Calculated properties

DFT-PBEsol predicts that the Σ9(221)[1-10] STGB in CsCl-type RuAl with Cu substituted for Ru (1.25 solute atoms per nm²) (remark: not checked against measurements) has a segregation energy relative to the equivalent site in bulk RuAl (negative if bound), most stable site of -0.17 eV.